DFT results

We ran vdW-DF2 on ordered Ba0.5Ca0.5LiBi2 (space group Imma, orthorhombic) (remark: doubtful) and found that its mean density of states in a window of roughly ±0.4 eV centred on EF is 0.644 states/eV per atom.

We ran PET-OMat-S (machine-learned potential) on Ni3Pt2Si4 (space group P3m1, trigonal) and found that its C44 is 59.61 GPa, its Poisson's ratio (Voigt–Reuss–Hill average) is 0.436, its longitudinal sound speed in the polycrystalline material is 4.450 km/s, its transverse elastic wave velocity in the polycrystal is 1.496 km/s and its Debye temperature ΘD from the average sound velocity is 209.2 K.

We ran WC on MgZn5S6 (space group P3m1) and found that its calculated direct band gap is 2.092 eV.

When La2Mg2Sb2C (space group I4/mmm, tetragonal) is calculated with MACE-MPA-0 (machine-learned potential) (remark: without LO-TO splitting), the highest optical phonon frequency at Γ is 321 cm⁻¹.